Calculations on a neutral In vacancy (6-fold site) in Pd<sub>2</sub>CuIn<sub>4</sub> (space group No. 166) (28-atom cell) with DFT-r2SCAN yield an average DOS within approximately ±0.4 eV of the Fermi level of 0.436 states/eV per atom. With SG4, we obtain for a slab cut parallel to the (10-10) plane of Y<sub>3</sub>RhGa<sub>3</sub>Sn<sub>2</sub> (about 12 Å thick (on the ordered crystal's own axes), with Si for the outermost Sn) a calculated electronic band gap of 0.00 eV. With DFT-PBEsol, we obtain for neutral antisite Y on the Mg sublattice in MgLa<sub>2</sub>YO (space group No. 123) (40-atom cell, from the pure elements) a formation energy E<sub>f</sub> of 0.35 eV. With DFT-PBEsol, we obtain for a neutral Ca vacancy (14-fold site) in Ca<sub>5</sub>Ga<sub>2</sub>Al (space group No. 69) (32-atom cell) an average DOS within approximately ±0.4 eV of the Fermi level of 0.879 states/eV per atom. With MS2, we obtain for perovskite rubidium copper trifluoride (space group No. 140) (remark: doubtful: it includes the strain energy of another functional's geometry) a formation energy of -1.98 eV atom⁻¹. With DFT-PBEsol, we obtain for In3Au2Sb3P2 (space group C2/m) an atomic volume of 22.7 Å^3/atom. With PET-OMAD-S (machine-learned potential), we obtain for Sc incorporated on the Bi sublattice in paraguanajuatite (bismuth(III) selenide) (1 in 14) (remark: doubtful: it includes the strain energy of another functional's geometry) a ΔE<sub>sub</sub> of -3.04 eV. With r2SCANh, we obtain for Ga3AlP2As2 (space group Fmm2) a calculated electronic band gap of 2.04 eV. With BLYP, we obtain for HfTi3C2As2 (space group P3m1) an average DOS within approximately ±0.4 eV of the Fermi level of 0.563 states/eV per atom. Calculations on the Zr<sub>3</sub>IrGa<sub>5</sub> (10-10) surface (space group No. 189) (23.0 Å film) with PET-OMat-S (machine-learned potential) yield a surface energy of 1.35 J/m2. Calculations on the YMnFeSi<sub>2</sub> (100) surface (space group No. 119) (3.8 Å film) with DFT-r2SCAN yield a calculated electronic band gap of 0.00 eV. With DFT-PBEsol, we obtain for calcium metavanadate (CaV<sub>2</sub>O<sub>6</sub>) (space group No. 12) a calculated largest E<sub>g</sub> near the Fermi energy of 2.795 eV and a calculated energy gap between occupied and unoccupied states of 2.795 eV. With DFT-HSE06, we obtain for K<sub>2</sub>Li<sub>2</sub>HfSe<sub>4</sub> (space group No. 12) a formation energy of -1.47 eV atom⁻¹. Calculations on the (100) surface of CaRhGa3 (space group I4mm) (12.6 Å film) with DFT-HSE06 (remark: doubtful: the cell's symmetry or starting geometry may have kept it from a lower structure) yield an average DOS within approximately ±0.2 eV of the Fermi level of 0.415 states/eV per atom. Calculations on the (100) surface of AgPbSeF (space group P4/nmm) (12.3 Å film) with DFT-PBEsol yield a surface energy of 0.45 J/m2. Calculations on Hf<sub>2</sub>NbTe<sub>2</sub> (space group No. 139) with DFT (LDA) yield an average DOS within approximately ±0.2 eV of the Fermi level of 0.480 states/eV per atom.